compound  space group  case  method  result
rhombohedral NaBiSe2  R-3m  -  HSE  theoretical min. direct gap 1.85 eV; theoretical energy gap including spin-orbit interaction 1.08 eV
LuBiO4  P4/nbm  interstitial Cl  the study of a defect (r²SCAN, against HSE06's band edges)  E_form (mid-gap Fermi level, growth conditions favoring the defect) 4.35 eV; midgap interstitial formation energy E_form relative to the elemental phase 2.72 eV
orthorhombic Mg2GeSiN4  Pmn2_1  -  r²SCAN+rVV10  rigidity modulus 92 GPa; E 234 GPa
orthorhombic Y4HgS2  Cmcm  -  r²SCAN  incompressibility 79 GPa